Simulation summary

Q: What does PBE give for a sheet of AlN (-1.6% biaxial strain in its plane)?
A: The electron affinity is 2.30 eV.

Task: estimate the LDA result for a 2D sheet of MoTe$_2$.
Answer: electron affinity 3.91 eV

Task: estimate the PBE result for a sheet of W3MoS8.
Answer: electron affinity 3.74 eV

Task: estimate the HSE06@PBE result for a 2D sheet of SnSO$_4$ (both in-plane lattice constants changed by -0.5%).
Answer: electron affinity 3.26 eV